Calculated properties

| formula | space group | theory | colour CIELAB (L*) | colour CIELAB (a*) | colour CIELAB (b*) | colour CIELAB (C*) |
|---|---|---|---|---|---|---|
| Ac₃As₂Se | Immm | r2SCAN+rVV10 | 57 | -3 | -1 | 3 |
| Ca₄YS₅ | I4/mmm | r2SCAN | 34 | -2 | -11 | 11 |
| BaZn₂Ge₂ | P4/nmm | r2SCAN | 76 | -2 | -5 | 5 |
| MnFeN₂ | I4̄2d | r2SCAN | 71 | 0.00 | 0.00 | 0.00 |
| HfNbMn₂ | P4/mmm | r2SCAN | 84 | -3 | 1 | 3 |
| CaLaBiO | P4/nmm | r2SCAN+rVV10 | 65 | 0.00 | -9 | 9 |
| ZrCu2Zn | P63/mmc | r2SCAN | 74 | -4 | 0.00 | 4 |
| La₂CuAg | Pmc2₁ | r2SCAN | 81 | 1 | 10 | 10 |
| Mg3IrPd2Ga3 | P-62m | r2SCAN | 82 | 3 | 10 | 10 |
| MnNi₄Ga₃ | R3̄m | r2SCAN | 73 | 1 | 1 | 2 |
| Y₂CoAl | P4/mmm | r2SCAN | 76 | 2 | -1 | 2 |
| AgZn₁₅ | P6̄m2 | r2SCAN | 91 | 0.00 | -4 | 4 |